Computed values

Crystal, Symmetry, Functional, Result
orthorhombic intermetallic Sr3InBi3, Pnma, r²SCAN+rVV10, field gradient Vzz (In) 1.74 ×10²¹ V/m²; field gradient's asymmetry (In) 0.44; quadrupole coupling size (In) 32.5 MHz; highest NQR line (In) 5.34 MHz
orthorhombic silica, C2221, r²SCAN, field gradient Vzz (Si) 0.34 ×10²¹ V/m²; field gradient's asymmetry (Si) 0.39
rhombohedral intermetallic SrLa3Ir8, R3m, r²SCAN, field gradient Vzz (Sr) -0.15 ×10²¹ V/m²; field gradient's asymmetry (Sr) 0.00; quadrupole coupling size (Sr) 1.07 MHz; highest NQR line (Sr) 0.179 MHz
orthorhombic intermetallic SrCa10Mg2, Fmmm, r²SCAN, field gradient Vzz (Sr) 1.95 ×10²¹ V/m²; field gradient's asymmetry (Sr) 0.89; quadrupole coupling size (Sr) 14.4 MHz; highest NQR line (Sr) 2.24 MHz; field gradient Vzz (Mg) 0.73 ×10²¹ V/m²; field gradient's asymmetry (Mg) 0.20
hexagonal potassium sodium gold phosphide K4NaAuP2, P63/mmc, r²SCAN+rVV10, field gradient Vzz (Na) 0.81 ×10²¹ V/m²; field gradient's asymmetry (Na) 0.00; quadrupole coupling size (Na) 2.02 MHz; highest NQR line (Na) 1.01 MHz; field gradient Vzz (P) 2.43 ×10²¹ V/m²; field gradient's asymmetry (P) 0.00
La3NiC4, C2/m, r²SCAN, field gradient Vzz (Ni) -5.07 ×10²¹ V/m²; field gradient's asymmetry (Ni) 0.33; quadrupole coupling size (Ni) 19.9 MHz; highest NQR line (Ni) 10.1 MHz
rhombohedral cesium potassium neptunium sulfide Cs2KNp3S8, R3m, r²SCAN+rVV10, field gradient Vzz (K) -1.00 ×10²¹ V/m²; field gradient's asymmetry (K) 0.18; quadrupole coupling size (K) 1.46 MHz; highest NQR line (K) 0.734 MHz
triclinic copper manganese fluoride CuMnF6, P-1, r²SCAN+U, field gradient Vzz (Cu) 30.7 ×10²¹ V/m²; field gradient's asymmetry (Cu) 0.03; quadrupole coupling size (Cu) 163 MHz; highest NQR line (Cu) 81.6 MHz; field gradient Vzz (Mn) 3.79 ×10²¹ V/m²; field gradient's asymmetry (Mn) 0.07
AgGa3Sn, P21/m, r²SCAN, field gradient Vzz (Ag) 2.63 ×10²¹ V/m²; field gradient's asymmetry (Ag) 0.12; field gradient Vzz (Sn) -2.31 ×10²¹ V/m²; field gradient's asymmetry (Sn) 0.21
trigonal strontium nickel copper silicide SrNiCuSi, P-3m1, r²SCAN, field gradient Vzz (Sr) -8.29 ×10²¹ V/m²; field gradient's asymmetry (Sr) 0.00; quadrupole coupling size (Sr) 61.2 MHz; highest NQR line (Sr) 10.2 MHz; field gradient Vzz (Ni) 4.36 ×10²¹ V/m²; field gradient's asymmetry (Ni) 0.00
monoclinic rubidium potassium silver bromide RbKAgBr3, P21/m, r²SCAN+rVV10, field gradient Vzz (Rb) 2.80 ×10²¹ V/m²; field gradient's asymmetry (Rb) 0.42; quadrupole coupling size (Rb) 9.04 MHz; highest NQR line (Rb) 4.65 MHz; field gradient Vzz (K) -0.42 ×10²¹ V/m²; field gradient's asymmetry (K) 0.61
rhombohedral AgSn2P3O12, R-3c, r²SCAN, field gradient Vzz (Ag) -5.59 ×10²¹ V/m²; field gradient's asymmetry (Ag) 0.00; field gradient Vzz (Sn) -0.23 ×10²¹ V/m²; field gradient's asymmetry (Sn) 0.00; field gradient Vzz (P) 0.61 ×10²¹ V/m²; field gradient's asymmetry (P) 0.21